pre-reaction complex of the gas-phase insertion MoO2F2 + SiCl2 → MoO2(SiCl2F)F, singlet by ωB97X-D3(BJ) => interatomic distance R(Mo-F) for the bond cleaved during the reaction 1.82 angstrom, MBO of the Mo–F bond that breaks in the reaction 0.91, separation of the molybdenum and silicon atoms between which the reaction forms a bond 3.13 angstrom, Mayer bond order of the new Mo–Si bond made by the reaction 0.11, separation of the silicon and fluorine atoms between which the reaction forms a bond 3.84 angstrom, Mayer bond order of the new Si–F bond made by the reaction 0.00
gas-phase TS connecting the reactants MoOF4 and cyclo[CH2SiH2CH2SiH2] with the product MoO(CH2SiH2CH2SiH2F)F3, singlet path; second reactant: a molecular model of a carbosilane ring of two Si; surface modeled: a low-k organosilicate by ωB97X-V => d(Mo–F) of the breaking bond 2.15 angstrom, order of the breaking molybdenum-fluorine bond from Mayer analysis 0.33, d(Si–C) of the breaking bond 2.24 angstrom, order of the breaking silicon-carbon bond from Mayer analysis 0.47, Mo-C distance (forming bond) 2.25 angstrom, MBO of the forming Mo–C bond 0.74
gaseous MoF⁺, quintet, cation of: molybdenum monofluoride by ωB97X-D3(BJ) => Mo-F internuclear distance 1.833 angstrom
exchange reaction MoF6(g) + BH3(g) → MoHF5(g) + BH2F(g) by ωB97X-D3(BJ) => Mo–F interatomic distance for the bond that reacts in the first reactant 1.82 angstrom, Mayer bond index for the Mo-F bond that reacts in the first reactant 0.97, atomic charge of Mo in the first reactant from Hirshfeld population analysis 1.15 e, bond distance d(B–H) (reactant 2, reacting bond) 1.20 angstrom, Mayer bond order in reactant 2 of the B–H bond involved in the reaction 0.98, B Hirshfeld charge (reactant 2) 0.18 e
intermediate in the gas-phase formation of MoO2ClF and Al(CH3)2F from MoO2F2 and Al(CH3)2Cl via ligand exchange, singlet, with both the old and the new bonds by ωB97X-D3(BJ) => interatomic distance R(Mo-F) for the bond cleaved during the reaction 2.13 angstrom, MBO of the Mo–F bond that breaks in the reaction 0.32, interatomic distance R(Al-Cl) for the bond cleaved during the reaction 2.34 angstrom, MBO of the Al–Cl bond that breaks in the reaction 0.50, separation of the molybdenum and chlorine atoms between which the reaction forms a bond 2.45 angstrom, Mayer bond order of the new Mo–Cl bond made by the reaction 0.67
gas-phase abstraction reaction of H atoms with MoOF4 to give MoOF3 and HF by ωB97X-D3(BJ) => Mo–F interatomic distance for the bond that reacts in the first reactant 1.84 angstrom, Mayer bond index for the Mo-F bond that reacts in the first reactant 0.90, atomic charge of Mo in the first reactant from Hirshfeld population analysis 1.13 e
gaseous MoF4, name: molybdenum tetrafluoride by ωB97X-D3(BJ) => centre-to-ligand Mo–F distance 1.851 angstrom, smallest angle subtended at molybdenum by two bonded fluorine atoms 109 degrees, maximum F-Mo-F angle 110 degrees
pre-reactive complex of the abstraction MoF5 + H → MoF4 + HF in the gas phase, triplet by ωB97X-D3(BJ) => interatomic distance R(Mo-F) for the bond cleaved during the reaction 1.87 angstrom, MBO of the Mo–F bond that breaks in the reaction 0.89, separation of the hydrogen and fluorine atoms between which the reaction forms a bond 3.58 angstrom, Mayer bond order of the new H–F bond made by the reaction 0.00
gaseous MoF(NH2)⁺, quartet, cation of: amidofluoromolybdenum by ωB97X-D3(BJ) => Mo-F internuclear distance 1.811 angstrom, Mo-N internuclear distance 1.851 angstrom, F-Mo-N bond angle 125 degrees
gas-phase reaction MoH2Cp2 + SiF(OSiH3)3 → MoHCp2F + SiH(OSiH3)3, second reactant: a molecular model of a fluoride; surface modeled: silica by ωB97X-D3(BJ) => new Mo–F bond length in the first product 2.01 angstrom, Mayer bond index for the Mo-F bond formed in the first product 0.69, Hirshfeld atomic charge of molybdenum in product 1 0.48 e, new Si–H bond length in the second product 1.47 angstrom, Mayer bond order of the second product's new silicon–hydrogen bond 0.97, Hirshfeld charge of the reaction-site Si atom in the second product 0.56 e
entrance-channel complex of the gas-phase MoF6 + Al(CH3)3 → Mo(CH3)F5 + Al(CH3)2F exchange reaction, singlet by ωB97X-D3(BJ) => interatomic distance R(Mo-F) for the bond cleaved during the reaction 1.86 angstrom, MBO of the Mo–F bond that breaks in the reaction 0.76, interatomic distance R(Al-C) for the bond cleaved during the reaction 1.96 angstrom, MBO of the Al–C bond that breaks in the reaction 1.06, separation of the molybdenum and carbon atoms between which the reaction forms a bond 4.07 angstrom, Mayer bond order of the new Mo–C bond made by the reaction 0.00
reactant complex of the gas-phase ligand exchange MoO2F2 + SiH3N(CH3)2 → MoO2(N(CH3)2)F + SiH3F, singlet by ωB97X-D3(BJ) => interatomic distance R(Mo-F) for the bond cleaved during the reaction 1.91 angstrom, MBO of the Mo–F bond that breaks in the reaction 0.68, interatomic distance R(Si-N) for the bond cleaved during the reaction 1.80 angstrom, MBO of the Si–N bond that breaks in the reaction 0.82, separation of the molybdenum and nitrogen atoms between which the reaction forms a bond 2.27 angstrom, Mayer bond order of the new Mo–N bond made by the reaction 0.45
MoOF4 + CH3 → MoOF3 + CH3F (abstraction, gas phase) by ωB97X-D3(BJ) => Mo–F interatomic distance for the bond that reacts in the first reactant 1.84 angstrom, Mayer bond index for the Mo-F bond that reacts in the first reactant 0.90, atomic charge of Mo in the first reactant from Hirshfeld population analysis 1.13 e
gas-phase reaction MoOF4 + SiH3OH → MoO(OSiH3)F3 + HF, second reactant: a molecular model of a lone silanol, in its smallest model; surface modeled: silica by ωB97X-D3(BJ) => Mo–F interatomic distance for the bond that reacts in the first reactant 1.84 angstrom, Mayer bond index for the Mo-F bond that reacts in the first reactant 0.90, atomic charge of Mo in the first reactant from Hirshfeld population analysis 1.13 e, bond distance d(H–O) (reactant 2, reacting bond) 0.96 angstrom, Mayer bond order in reactant 2 of the H–O bond involved in the reaction 0.94
gas-phase reaction MoF6 + SiH3NHSiH3 → Mo(N(SiH3)2)F5 + HF, second reactant: a molecular model of an imide bridge; surface modeled: silicon nitride by ωB97X-D3(BJ) => Mo–F interatomic distance for the bond that reacts in the first reactant 1.82 angstrom, Mayer bond index for the Mo-F bond that reacts in the first reactant 0.97, atomic charge of Mo in the first reactant from Hirshfeld population analysis 1.15 e, bond distance d(H–N) (reactant 2, reacting bond) 1.01 angstrom, Mayer bond order in reactant 2 of the H–N bond involved in the reaction 0.91
transition state for the gas-phase ligand-exchange reaction MoF6 + SiH2Cl2 → MoClF5 + SiH2ClF, singlet path by ωB97X-D3(BJ) => d(Mo–F) of the breaking bond 2.16 angstrom, order of the breaking molybdenum-fluorine bond from Mayer analysis 0.36, d(Si–Cl) of the breaking bond 2.36 angstrom, order of the breaking silicon-chlorine bond from Mayer analysis 0.57, Mo-Cl distance (forming bond) 2.48 angstrom, MBO of the forming Mo–Cl bond 0.79